Calculated properties

a-SiO2 with an OH site density of 4.1 sites/nm², tetrakis(dimethylamido)hafnium adsorbed on a full inhibitor layer of butanoic acid (bound by nPrCOOH + OH* → C4H7O2* + H2O; 3.4 per nm²), 1.45 nm² supercell, gas pressure 10 Pa by transition-state theory on optB88-vdW//r2SCAN+rVV10 (remark: not checked against measurements; one patch of a glass that a learned potential made; the slab has a lower form; with estimated vibrations) => log10 of the equilibrium fractional coverage by the intact molecule at 250 °C, ignoring reactions -4.7